First-principles data

| Crystal | Symmetry | System | Functional | Remark | Substitution energy E<sub>sub</sub> [eV] |
|---|---|---|---|---|---|
| Zr<sub>2</sub>CuP | Amm2, #38 | Mn<sub>Cu</sub> center, 1 in 7 | DFT (PBEsol) | doubtful: it relaxed to a cell whose proportions differ from the given one's by over 8% | 0.2 |
| H6NC2OCl | P21/m | Si substituting for N, 1 in 4 | r²SCAN+D3(BJ) | - | 3.4 |
| Sc<sub>2</sub>CdSe<sub>4</sub> | I4<sub>1</sub>/amd, #141 | Ca<sub>Sc</sub> center, 1 in 8 | DFT (r2SCAN) | - | 1.4 |
| Y<sub>2</sub>CrMoCSi<sub>2</sub> | Cm, #8 | W<sub>Cr</sub> center, 1 in 4 | hybrid DFT (HSE06) | - | -1.0 |
| CrPt<sub>6</sub>Au | P4/mmm, #123 | Ga<sub>Pt</sub> center (next to 4 Au and 8 Pt), 1 in 24 | PET-OMat-S (machine-learned potential) | - | -1.0 |
| Y<sub>2</sub>NiN<sub>2</sub> | I4/mmm, #139 | Mn<sub>Ni</sub> center, 1 in 5 | DFT (r2SCAN) | - | 0.0 |
| MgAg<sub>2</sub>Sn | P4/mmm, #123 | In<sub>Sn</sub> center, 1 in 8 | DFT (r2SCAN) | doubtful | -0.2 |
| Cr | Im-3m | Lu substituting for Cr, 1 in 32 | optB88-vdW | doubtful: it includes the strain energy of another functional's geometry | 2.3 |
| SrGa<sub>2</sub>Al | Pnma, #62 | Si<sub>Al</sub> center, 1 in 8 | MACE-MPA-0 (machine-learned potential) | - | 0.3 |
| wolframite-type GaTaO<sub>4</sub> | - | C<sub>O</sub> center (next to 2 Ga and 1 Ta), 1 in 16 | DFT (r2SCAN) | - | 8.0 |
| Ti<sub>3</sub>AlC | R-3m, #166 | Re<sub>Al</sub> center, 1 in 7 | hybrid DFT (HSE06) | - | 0.5 |
| Mg2WPd9 | P4/mmm | Sn substituting for Mg, 1 in 8 | GAM | doubtful: it includes the strain energy of another functional's geometry | -1.0 |
| Ir3PtGa4 | P4/mmm | Ge substituting for Ga (14-fold site), 1 in 16 | N12 | doubtful: it includes the strain energy of another functional's geometry | 0.7 |
| Nb4O5 | P42/nmc | La substituting for Nb, 1 in 16 | rev-vdW-DF2 | doubtful: it includes the strain energy of another functional's geometry | 0.5 |
| MgTl<sub>2</sub>SiSe<sub>4</sub> | I-42m, #121 | As<sub>Se</sub> center, 1 in 16 | DFT (PBEsol) | - | 1.9 |
| Pt3Al | P4/mbm | Hf substituting for Al, 1 in 8 | hybrid DFT (HSE06) | - | -1.4 |
| Mg<sub>3</sub>ZnO<sub>4</sub> | Cm, #8 | Li<sub>Mg</sub> center (site 1 of 3), 1 in 12 | MACE-MPA-0 (machine-learned potential) | - | 2.3 |
| Y<sub>3</sub>Sc<sub>2</sub>In<sub>2</sub>N<sub>7</sub> | R3m, #160 | Ti<sub>Y</sub> center (site 1 of 3), 1 in 9 | DFT (PBEsol) | - | 0.5 |
| InSeS | P2<sub>1</sub>/c, #14 | Cd<sub>In</sub> center, 1 in 8 | optB88-vdW | doubtful: it includes the strain energy of another functional's geometry | 0.8 |
| Bi<sub>3</sub>SbS<sub>3</sub>Te<sub>3</sub> | Cm, #8 | As<sub>S</sub> center (next to 3 Bi), 1 in 9 | HSE06+D3(BJ) | doubtful: it includes the strain energy of another functional's geometry | 1.4 |
| FrMnSb | P4/nmm, #129 | P<sub>Sb</sub> center, 1 in 8 | hybrid DFT (HSE06) | - | -0.1 |
| PtAg<sub>4</sub> | R-3m, #166 | Cd<sub>Ag</sub> center (next to 12 Ag), 1 in 28 | PET-MAD-S 1.6 (machine-learned potential) | - | -0.2 |
| ZrTi<sub>2</sub>NbN<sub>4</sub> | P4mm, #99 | Sn<sub>Ti</sub> center (site 1 of 2), 1 in 8 | hybrid DFT (HSE06) | - | 6.7 |
| TaW<sub>2</sub>N<sub>3</sub> | P3m1, #156 | C<sub>N</sub> center (site 3 of 6), 1 in 24 | MS0 | doubtful: it includes the strain energy of another functional's geometry | 1.5 |